Computed values

crystal, system, functional, largest harmonic wavenumber [cm-1]
aqueous [TiO(C2H4NO2)(OH)2(H2O)]⁻, "distorted octahedral, singlet, ligand bound by 1 amine N and 1 carboxyl O; ligand, in any protonation state: glycinate", B3LYP-D4/C-PCM with no outer waters, 3848
C2H6NO⁻ anion in water, "singlet; ligand, in any protonation state: ethanolamine", B3LYP-D4/C-PCM with no outer waters, 3540
[SnF4]²⁻ anion in water, "SS-4 geometry, singlet spin state", B3LYP-D4/C-PCM with no outer waters, 394
[Si(C3H4O3)(OH)3]⁻ in aqueous solution, "trigonal bipyramidal, singlet, ligand bound by 1 alcohol O and 1 carboxyl O; ligand, in any protonation state: L-lactate", B3LYP-D4/C-PCM with no outer waters, 3839
aqueous species Sc(OH)(H2O)5²⁺, singlet octahedral complex, B3LYP-D4/C-PCM with no outer waters, 3885
water-solvated [Hg(C3H3O4)(OH)(H2O)2] complex, "distorted seesaw, singlet, ligand bound by 1 carboxyl O, protonated at carboxyl O; ligand, in any protonation state: malonate", B3LYP-D4/C-PCM with no outer waters, 3844
water-solvated dianion C4H4O4²⁻, "singlet; ligand, in any protonation state: succinate", B3LYP-D4/C-PCM with no outer waters, 3102
aqueous C4H7NO4, "singlet, protonated at amine N and carboxyl O; ligand, in any protonation state: iminodiacetate", B3LYP-D4/C-PCM with no outer waters, 3687
[Ce(HO2)3(H2O)4]+ in water, "roughly bicapped square antiprismatic, singlet, ligand bound by 3 O and 3 OH, protonated at coordinated O ×3; ligand, in any protonation state: peroxide", B3LYP-D4/C-PCM with no outer waters, 3834
[FeCl2(H2O)4]+ in water, "octahedral, S = 5/2", B3LYP-D4/C-PCM with no outer waters, 3810
water-solvated [Cu(H2PO4)(H2O)3] complex, "roughly tetrahedral, singlet, ligand bound by 1 phosphoryl O, protonated at phosphoryl O ×2; ligand, in any protonation state: phosphate", B3LYP-D4/C-PCM with no outer waters, 3821
[GeF4(OH)2]²⁻ anion in water, singlet octahedral complex, B3LYP-D4/C-PCM with no outer waters, 3810
[GeCl4(OH)(H2O)]⁻ in aqueous solution, singlet octahedral complex, B3LYP-D4/C-PCM with no outer waters, 3796
[Ru(OH)4(H2O)2]⁻ in aqueous solution, "octahedral coordination, spin doublet", B3LYP-D4/C-PCM with no outer waters, 3804
aqueous [BiF4(H2O)]⁻, "distorted square pyramidal, singlet", B3LYP-D4/C-PCM with no outer waters, 3829
aqueous [Si(C2O4)2(OH)2]²⁻, "octahedral, singlet, ligand bound by 4 carboxyl O; ligand, in any protonation state: oxalate", B3LYP-D4/C-PCM with no outer waters, 3835